Q: What does LAK give for CdP2Sr2 (Cmc21)?
A: The direction-averaged hole mass m_h (harmonic mean) is 0.442 m0.

Q: What does DFT (PBEsol) give for Cd2Hg4S3Se3 (P1) (remark: without LO-TO splitting)?
A: The maximum zone-center phonon frequency (no LO-TO splitting) is 275 cm-1.